Computed values

We ran r²SCAN on CaPdAu2Ga4 in R-3m and found that its nearest neighbours (Au–Ga) is 2.52 Å, its nearest neighbours (Pd–Ga) is 2.57 Å and its nearest neighbours (Ca–Au) is 3.16 Å.
When LaAg2GaGe in P4/nmm is calculated with r²SCAN, the absorption of a small sphere in water (400 to 700 nm) is 19 μm²/μm³ and the absorption of a small sphere in water (700 to 1350 nm) is 7.3 μm²/μm³.
When CuMg2F6 in P4_2/mnm is calculated with HSE06, the sizes of the largest moments within atomic spheres (Cu) is 0.85 μB.
We ran r²SCAN on Ca2Pt2Sb in C2/c and found that its volume is 22.3 Å³ per atom.
We ran r²SCAN on Ca2Ir2Zn in C2/c and found that its energy of formation is -0.45 eV per atom.
When Li7AmO6 in R3 is calculated with r²SCAN, the energy above hull is 24 meV/atom, the cohesive energy is 4.35 eV/atom, the density is 4.63 g/cm³ and the formation energy with spin-orbit coupling is -2.223 eV/atom.
When (ClF2)(AsF6) in C2/c is calculated with r²SCAN+rVV10, the energy of formation is -1.70 eV per atom.
We ran r²SCAN on BaSrAmHfO6 in P-1 and found that its calculated least direct gap is 0.80 eV and its calculated band gap with spin-orbit coupling is 0.54 eV.
We ran r²SCAN on Rb2ReH9 in P-62m and found that its electron mass (in the ab plane) is 3.7 m_e and its electron mass (along c) is 0.93 m_e.
When ZrFe4B in P6/mmm is calculated with r²SCAN, the resistivity times mean free path along worst axis is 14.5 ×10⁻¹⁶ Ω m² and the spin polarisation of current is 33 %.
When Y3Pd5Al in Imma is calculated with r²SCAN, the plasma frequency is 3.26 eV, the rms Fermi velocity is 3.80 ×10⁵ m/s, the resistivity times mean free path is 19.2 ×10⁻¹⁶ Ω m², the lowest plasma frequency is 3.00 eV, the highest plasma frequency is 3.62 eV and the resistivity times mean free path along best axis is 15.8 ×10⁻¹⁶ Ω m².
We ran r²SCAN+rVV10 on Rh2SeSCl2 in Cm and found that its hole mass (at 19° from a) is 0.84 m_e, its hole mass (along b) is 2.2 m_e and its hole mass (at 19° from the normal to the ab plane) is 4.0 m_e.
When Ba2CaRuO6 in Fm-3m is calculated with r²SCAN, the site moments (Ru) is 1.07 μB and the site moments (O) is 0.07 μB.
We ran r²SCAN on KH2PO2 in C2/c and found that its hole mass (at 12° from [101]) is 2.0 m_e and its hole mass (at 10° from [10−1]) is 8.3 m_e.
When Ti3Ga2N in P4_132 is calculated with r²SCAN, the mean Bader charge (Ti) is 1.22 e, the mean Bader charge (Ga) is -0.90 e and the mean Bader charge (N) is -1.87 e.
We ran r²SCAN on Er2Si2O7 in P21/c and found that its mean Bader basin volume (Er) is 13.1 Å³, its mean Bader basin volume (Si) is 2.7 Å³ and its mean Bader basin volume (O) is 15.3 Å³.
We ran r²SCAN+U shifted to the HSE06 gap on GdCrVO6 in Cc and found that its calculated onset above band gap is 0.06 eV, its onset of direct absorption at 10 per μm is 2.76 eV, its direct absorption at 589 nm is 0.00 per μm and its efficiency of an ideal solar cell 0.5 μm thick by direct absorption is 11.2 %.
We ran r²SCAN+rVV10 on C9H14Br5Cu2N in P-1 and found that its electrons per atom (filled shells, N 2p) is 2.4, its band centre from the valence band top (filled shells, N 2p) is -6.83 eV, its electrons per atom (filled shells, H 1s) is 0.6, its band centre from the valence band top (filled shells, H 1s) is -5.77 eV, its electrons per atom (filled shells, Cu 3d) is 9.5 and its band centre from the valence band top (filled shells, Cu 3d) is -2.17 eV.
We ran r²SCAN on Ag15InSn4 in P4/mmm and found that its energy of formation is 0.03 eV per atom.
When Sr2CoFeO6 in I4/mmm is calculated with r²SCAN+U, the log moment slope with log volume is 0.37 and the hydrostatic bulk modulus is 140 GPa.
We ran r²SCAN on Y2NS in P6_3/mmc and found that its colour CIELAB (L*) is 63, its colour CIELAB (a*) is -4, its colour CIELAB (b*) is 14 and its colour CIELAB (C*) is 14.
When Sc6Pd5Bi in Immm is calculated with r²SCAN (remark: metallic, and in good metals electrons carry most of the heat), the bulk over shear modulus is 3.25, the longitudinal sound speed is 4.47 km/s, the transverse sound speed is 2.09 km/s, the mean sound speed is 2.35 km/s, the Debye temperature is 262 K and the minimum lattice thermal conductivity is 0.68 W/(m K).
We ran r²SCAN on Ni8Ga2P in Immm and found that its width of hyperbolic range is 0.00 eV and its mean interband ε2 from 800 to 2500 nm is 46.
When BaRuSn3 in I4mm is calculated with r²SCAN, the wavelength (dip in reflectance) is 440 nm and the reflectance (dip in reflectance) is 41 %.
When LaY2Cu2 in P4/mbm is calculated with r²SCAN, the unscreened plasma energy of free electrons is 3.44 eV, the least unscreened plasma energy over polarisations is 3.37 eV, the lowest plasmon is 11.97 eV, the plasmonic quality −ε1/ε2 at 633 nm is 0.82, the sunlight absorbed by an opaque piece is 34 % and the daylight through a 10 nm film is 36 %.
We ran r²SCAN on RuPd2Pt8 in C2/m and found that its log moment slope with log volume is 4.94 and its hydrostatic bulk modulus is 236 GPa.
We ran r²SCAN+rVV10 shifted to the HSE06 gap on EuZnCl4 in I41/a and found that its refractive index at 589 nm (across c) is 1.82 and its refractive index at 589 nm (along c) is 1.80.
We ran r²SCAN on Sr2Pd7Al12 in P-6 and found that its interband ε2 (0.5 eV) is 78, its interband ε2 (0.75 eV) is 43, its interband ε2 (1 eV) is 34, its interband ε2 (1.25 eV) is 27, its interband ε2 (1.5 eV) is 25 and its interband ε2 (2 eV) is 18.
We ran r²SCAN on HfTiCu2Sn4 in P4mm and found that its mean Bader basin volume (Hf) is 16.0 Å³, its mean Bader basin volume (Ti) is 12.5 Å³, its mean Bader basin volume (Cu) is 14.8 Å³ and its mean Bader basin volume (Sn) is 23.9 Å³.
We ran r²SCAN on Fe2TiGe in P4/mmm and found that its nearest neighbours (Fe–Fe) is 2.64 Å and its nearest neighbours (Ti–Ge) is 2.64 Å.
When Tb5C2Br9 in P21/c is calculated with HSE06 (remark: 4f levels left out), the calculated band gap is 1.28 eV.
When NiAuZn6 in P4/mmm is calculated with r²SCAN, the colour CIELAB (L*) is 86, the colour CIELAB (a*) is 0.00, the colour CIELAB (b*) is 3 and the colour CIELAB (C*) is 3.